Within RPBE//r2SCAN+rVV10, the reaction O-H* + (O)2Si(SiCl3)Cl* → (O)3Si(SiCl3)* + HCl (later ligand exchange; following O-H* + Si2Cl6 → O-Si(SiCl3)Cl2* + HCl and then O-H* + O-Si(SiCl3)Cl2* → (O)2Si(SiCl3)Cl* + HCl; the grafted Si is bonded to two O of the surface; SiCl3 = trichlorosilyl) on amorphous SiO2 surface bearing 4.1 OH groups per nm² (1.45 nm² cell) (remark: r2SCAN+rVV10 missed its lab check on barriers; may be largely strain; one patch of a glass that a learned potential made) is found to have an activation energy barrier (Ea) of 2.72 eV and a reverse reaction barrier relative to the adsorbed product state of 0.93 eV.
Within r2SCAN+rVV10, the etch step (*Si)2SiF2 → the surface without it + SiF2(g) (SiF2 leaving; once the site has reacted with 1 F2) on Si(111) with every top Si atom bearing a single F (1.15 nm² cell) (remark: this method missed its lab check on barriers; a lower path may exist; an adsorbed atom starts beneath the surface; other bonds change too) is found to have an activation energy of the reverse reaction, measured from the adsorbed products of 0.06 eV and an Ea,overall (largest rise from any state to a later one, incl. desorption) of 2.76 eV.
Within DFT-r2SCAN, MoSi2 [I4/mmm] (C11b structure, in shear on (001) along [100], other stresses relaxed) (remark: not checked against measurements) is found to have an engineering shear strain γ at the ideal shear strength of 23.9 %.
Within r2SCAN+rVV10, the reaction Hf(HCOO)3* + F* → Hf vacancy + HfF(HCOO)3(g) at a top Hf atom (originally bonded to already come out onto the surface, 6.3 Å from its site, and has 6 F) on fluorinated m-HfO2(-111) with 18.3 F/nm² (in a rebuilt form of the surface, 1.31 nm² cell) (remark: not checked against measurements; the surface has many rebuilt forms, and lower ones may exist; the surface is metastable, as it has a lower form) is found to have an energy change on desorption of the etch product of 4.03 eV.
An O atom (bonded to 1 In, 1 Ga and 1 Zn at 1.83 to 2.11 Å) in amorphous In-Ga-Zn oxide (In:Ga:Zn = 2:1:1) (defect-free, quenched sample 4) was studied in DFT-r2SCAN (remark: such values missed their lab check; a learned potential made the glass), where its ¹⁷O QCC (C_Q) equals -4.50 MHz and its electric field gradient asymmetry parameter equals 0.65.
the Ca–Hf pair (neutral atoms, isolated) (lowest electronic state found, relative to the separate atoms) was studied in scalar-relativistic Hartree-Fock (remark: not checked against measurements; lacks spin-orbit coupling, which matters here), where its interatomic potential at 1 Å equals 150.3 eV, its interatomic potential at 1.1 Å equals 99.21 eV, its interatomic potential at 1.2 Å equals 67.31 eV, its interatomic potential at 1.3 Å equals 46.60 eV, its interatomic potential at 1.4 Å equals 32.70 eV and its interatomic potential at 1.5 Å equals 23.18 eV.
An H atom (of a hydroxyl; nearest O at 0.984 and 1.78 Å; its O has In at 2.24 Å (which has 5 O), In at 2.26 Å (6 O), In at 2.32 Å (6 O)) at interstitial H (charge -1; as a hydroxyl; nearest metals In at 2.3 Å, Zn at 2.5 Å, In at 2.6 Å, Zn at 2.8 Å and In at 2.9 Å) in amorphous phase of In-Ga-Zn-O with 4:2:3 cation stoichiometry was studied in LAK on r2SCAN geometries (remark: such values missed their lab check, which had only other elements; a learned potential made the glass; metals trap two of the electrons, and in HSE06 such forms are almost never as stable as charge +1; includes a lasting rearrangement of the glass), where its electric quadrupole coupling constant C_Q of the ²H nucleus equals 0.237 MHz and its electric field gradient asymmetry parameter equals 0.02.
Within optB88-vdW//r2SCAN+rVV10, the reaction O-H* + MoO2Cl2 → O-MoO2Cl* + HCl at a full inhibitor layer of butylphosphonic acid (bound by BuPO3H2 + OH* → PC4H10O3* + H2O; 3.4 per nm²), less one molecule per cell, on amorphous MoO3 with 4.1 OH per nm² (a model of molybdenum's native oxide) (1.46 nm² cell) (remark: not checked against measurements; one patch of a glass that a learned potential made; the reference layer relaxed to a lower form) is found to have a reaction energy from the separated reactants to the separated products of 0.02 eV.
Within transition-state theory on r2SCAN+rVV10, HfCl4 adsorbed on 4H-SiC(0001) surface with one OH group bonded to each topmost Si (0.98 nm² cell, gas at 10 Pa) (remark: not checked against measurements; on the hexagonally stacked one of this polytype's two terraces) is found to have a base-10 logarithm of the equilibrium fractional coverage of the intact adsorbate at 250 °C, without reactions of -3.6.
Within DD-PBE0 + transition-state theory with r2SCAN prefactors, interstitial H in amorphous Ga-Zn oxide (Ga:Zn = 1:5) (150-atom sample no. 5) (remark: a learned potential made the glass; the activation energy is too high, to judge by measurements) is found to have a log₁₀(D / cm² s⁻¹) in charge state +1 at 100 °C of -18.5, a log₁₀(D / cm² s⁻¹) in charge state +1 at 200 °C of -14.6, a log₁₀(D / cm² s⁻¹) in charge state +1 at 300 °C of -12.0 and a log₁₀(D / cm² s⁻¹) in charge state +1 at 400 °C of -10.3.
Within r2SCAN+rVV10, Ga and Lu co-doped wurtzite AlN (8.33% and 8.33% of cation sites, respectively) (stress-free, one quasi-random Al40Ga4Lu4N48 cell) (remark: not checked against measurements) is found to have a unit-cell edge length a of 3.159 Å and a unit-cell dimension along the c axis of 5.039 Å.
Within DFT-HSE06, a Si atom (bonded to 1 H at 1.46 Å and 3 O at 1.61 to 1.64 Å; bonded to the added H; 5.1 Å into the amorphous SiO2 from the interface at the Si face (0001) of 4H-SiC) at interstitial H (charge -1; 5.3 Å into the amorphous SiO2 from the interface at the Si face (0001) of 4H-SiC) in a stack of nitrided SiO2 layer on the basal faces of 4H-SiC (remark: one small model of the interface; atoms move off their sites) is found to have an IAO-derived net atomic charge q(Si) in the ground state of 1.57 e.
Within RPBE on r2SCAN geometries, Co migration by the vacancy mechanism in Hf [P63/mmc] (on Hf's site, paired with a vacancy of Hf) (remark: not checked against measurements; a lower path may be missing; may be too low, as another hop didn't converge) is found to have a migration energy in the (001) plane of 0.75 eV and an energy of the highest solute–vacancy exchange transition state above the lowest-energy solute–vacancy pair of 0.75 eV.
The reaction S-H* + MoO2Cl2 → S-MoO2Cl* + HCl (first ligand exchange) on zinc-blende ZnS(110), with one H2S for each top Zn, a third of them split into SH and H (1.22 nm² cell) was studied in transition-state theory on rev-vdW-DF2//r2SCAN+rVV10 (remark: r2SCAN+rVV10 missed its lab check on barriers; the reference surface relaxed to a lower form), where its log10(k/s⁻¹) from the adsorbed state at 300 °C equals 7.0 and its log10(k/s⁻¹) from the adsorbed state at 400 °C equals 7.8.
the reaction CHNH* → CH* + NH* on N/Ti-terminated TiN(100) was studied in harmonic transition-state theory on optB88-vdW//rev-vdW-DF2 (remark: the same calculation in rev-vdW-DF2 missed its lab check on barriers), where its 200 °C forward rate constant, log10(k/s⁻¹) equals -5.2, its 300 °C forward rate constant, log10(k/s⁻¹) equals -2.0, its 400 °C forward rate constant, log10(k/s⁻¹) equals 0.2 and its log10 kb (s⁻¹ per site, unit coverages) at 300 °C equals 7.2.
Within DFT-HSE06, aluminum hopping between interstitial positions in rutile GeO2 [P4_2/mnm] (path: the lowest for long-range travel along one line, charge +3) (remark: not checked against measurements) is found to have an isotropic part of the saddle-point elastic dipole tensor relative to the orientation-averaged ground state (positive for expansion) of 2.8 eV.
an O vacancy with added NH near the interface of amorphous HfO2 on amorphous In2O3 (0.6 Å into the amorphous In2O3 from interface 1) was studied in TASK (remark: one site in one model; the glass itself may hold the carrier; the passivant doesn't stay bonded at the defect; includes a wider rearrangement of the stack; the same calculation in HSE06 missed its lab check), where its +4/+2 trap level above the valence band edge of amorphous In2O3 equals 0.39 eV.
the aqueous cleavage of the Si-O bond of Si(OSiH3)(OH)2-OSiH3 (a cluster model of SiO2) by HF (1 further explicit water, etchant at 1 mol/L, associative path) was studied in ωB97M-V/C-PCM//B3LYP-D4 (remark: this method missed its lab check), where its ΔG‡ at 25 °C (maximum rise in G from the reactants or any prior minimum) equals 85.6 kJ mol⁻¹ and its decadic logarithm of the Eyring–Polanyi rate per bond in s⁻¹ at 25 °C with etchant at 1 mol dm⁻³ equals -2.2.
The etch step (*N)2TiF2 + HF(g) → (*N)TiF3 + *NH (HF breaking the Ti-N back bond; once the site has reacted with 1 HF; Ti in place of the reacting Si atom; the site also has a dative bond to *NH2) on β-Si3N4(0001) with 6.0 NH2 and 6.0 NH per nm² (1.50 nm² cell) was studied in rev-vdW-DF2//r2SCAN+rVV10 (remark: not checked against measurements; other bonds change too), where its ΔEr for the best of the sites examined (separated reactants to product) equals -1.52 eV.
An In atom (bonded to 5 O; 3.99 Å from the defect) at interstitial H (charge -1; as H on metal; nearest metals In at 1.8 Å, Zn at 2.0 Å, Zn at 2.5 Å, Ga at 3.2 Å and Zn at 3.2 Å) in non-crystalline InGaZnO4 formed by cooling at 270 kelvin per picosecond was studied in DFT-r2SCAN (remark: such values missed their lab check, which had only other elements; a learned potential made the glass; usually not the lowest form at this charge; includes a lasting rearrangement of the glass), where its QCC C_Q for In-115 equals -125 MHz and its electric field gradient asymmetry parameter equals 0.83.
a shorted BaTiO3 FeCAP (P4mm phase, (001) orientation) with SrO-terminated SrRuO3(001) on both sides (9 cation planes thick, ending in TiO2, cubic perovskite SrRuO3 strained to fit the film, abrupt single-domain model, polarity named as it started, planes counted from the interface that the polarization points away from) was studied in r2SCAN+rVV10 (remark: not checked against measurements; the film lost most of its polarization as it relaxed), where its mean Bader charge per cation in cation plane 7 equals 2.31 e, its mean Bader charge per cation in cation plane 8 equals 1.56 e and its mean Bader charge per cation in cation plane 9 equals 2.30 e.
W solute at the Cu Σ5(310)[001] STGB (fcc) (substituting for Cu, 2.47 solute atoms per nm²) was studied in r2SCAN + Landauer transport (remark: this method missed its lab check on pure metals' clean boundaries; may not be converged), where its solute contribution to the specific grain boundary resistance equals 0.489 fΩ m², its resistance-area product equals 0.641 fΩ m², its mean electron reflectance equals 42.3 % and its area-normalized Landauer conductance equals 0.6604 ×10¹⁵ S/m².
An O atom (bonded to 4 Hf at 2.12 to 2.29 Å; 4.1 Å into the amorphous HfO2 from the electrode's outer plane) in a stack of TaN(001)–amorphous HfO2–TaN(001) junction was studied in r2SCAN ΔSCF (remark: atoms' shifts narrowly missed their lab check; one small model of the interface; the shift's zero is unsure by a few tenths of an eV), where its ΔEB(O 1s) relative to the a-HfO2 average taken 3–5.5 Å from the metal electrode equals 0.24 eV.
the electron-induced dipolar dissociation of gaseous SnBrI3 into I⁻ and SnBrI2⁺ was studied in CCSD(T)//ωB97X-D3(BJ) (remark: not checked against measurements), where its thermodynamic energy threshold E_thr at 0 K equals 7.15 eV.